DFT results

ωB97M-V//ωB97X-D3(BJ) run on gaseous CrF5, name: chromium pentafluoride (remark: not checked against measurements; far from the other functionals) finished: vertical detachment energy (VDE) of the anion = 6.25 eV
PBEsol run on orthorhombic NbIrSi (Pnma), r2SCAN-relaxed structure, b < a < c finished: specific Sharvin conductance, (111) plane = 0.181 ×10¹⁵ S/m²